Task: estimate the MACE-MPA-0 (machine-learned potential) result for VGeO4(010) surface (space group Cmmm) (9.7 Å slab).
Answer: surface energy γ 0.59 J/m^2

Task: estimate the HSE06@PBE result for a (001) slab of Ca3In2As4 (calcium indium arsenide) (space group Pnnm) (8.7 Å slab).
Answer: calculated min. direct gap 0.920 eV

Q: What does optB86b-vdW give for ordered Zr0.5Ti0.5(10-10) surface (space group P-3m1) (10.5 Å slab)?
A: The N(E) within ~0.2 eV of EF is 1.506 states/eV per atom.

Task: estimate the r2SCAN result for a (010) slab of AgCuAl intermetallic (space group Imm2) (7.9 Å slab) (remark: doubtful: it includes the strain energy of another functional's geometry).
Answer: surface energy γ 1.43 J/m^2